With DFT (LDA), we obtain for NbV4Pd5 (P4/mmm) (remark: doubtful: it includes the strain energy of another functional's geometry) an E_form of -0.22 eV atom⁻¹.